Simulation summary

Task: estimate the r2SCAN meta-GGA result for CdI2-type nickel dioxide.
Answer: density 4.90 g/cm³ and cohesive energy 4.33 eV/atom